First-principles data

Within DFT (r2SCAN), Fe2Co3 (C2/m) is found to have a shear modulus of 113 GPa, a Young's modulus of 284 GPa, a Poisson ratio of 0.26, a density of 8.48 g/cm³, a hydrostatic bulk modulus of 198 GPa and a universal anisotropy index of 0.61.